DFT results

Task: estimate the PBEsol result for a thin film exposing the (001) face of YAuSi (film thickness ~12 Å, plane indexed on the ordered lattice).
Answer: WF 3.16 eV

Task: estimate the PBEsol result for a neutral Cr-on-Mo antisite in Hf2Mo3Cr (space group R-3m) (24-atom cell, from the pure elements).
Answer: defect formation enthalpy ΔHf 0.19 eV